HSE06 on r2SCAN geometries predicts that an O atom (neighbours Ga at 1.81 Å (which has 3 O), Zn at 1.96 Å (4 O), In at 2.19 Å (6 O); 3.05 Å from the defect) at an O vacancy (charge +1; the missing O was bonded to 2 Ga and 1 Zn; nearest metals Ga at 1.8 Å, Zn at 2.0 Å, Ga at 2.6 Å, Ga at 3.0 Å and Zn at 3.5 Å) in a-InGaZnO4 (cooling rate 3 K/ps) (remark: not checked against measurements; a learned potential made the glass; this form is never the stable one in HSE06) has a ¹⁷O isotropic hyperfine coupling constant of -55.7 MHz, a ¹⁷O hyperfine principal value (smallest in magnitude) of -42.1 MHz, an intermediate-magnitude principal component of the oxygen-17 hyperfine interaction of -42.7 MHz and a principal ¹⁷O HFCC (largest in magnitude) of -82.4 MHz.